Computed values

## amorphous InGaZnO₄ with a low mass density of 4.75 g cm⁻³, In atom (bonded to 4 O; 3.43 Å from the defect) at interstitial H (charge -1; as H on metal; nearest metals Ga at 1.7 Å, Zn at 1.8 Å, Ga at 3.1 Å, In at 3.4 Å and In at 3.5 Å)
LAK on r²SCAN geometries results
remark: such values missed their lab check, which had only other elements; a learned potential made the glass; usually not the lowest form at this charge
C_Q(¹¹⁵In): 260 MHz